hybrid DFT (HSE06) run on V_O near the a-Al2O3/bixbyite-In2O3(001) interface, 5.2 Å into the amorphous Al2O3 from interface 1 (remark: one site in one model; one charge is only metastable; the defect moves or rebonds away from this site; this method missed its lab check) finished: transition level above valence band of bixbyite In2O3 (+1/0) = 4.15 eV